Calculated properties

Ir$_{5}$Cr$_{4}$V (P4/mmm, #123)
functional: r²SCAN
average Bader volume per V atom: 8.9 Å^3
average Bader volume per Cr atom: 9.6 Å^3
average Bader volume per Ir atom: 17.8 Å^3